First-principles data

rhombohedral MnPSe₃ (R3̄, #148), (0001) slab, top layer 3 Se, then P, from the bulk band edges | DFT-HSE06 | ionization potential (IP) 6.21 eV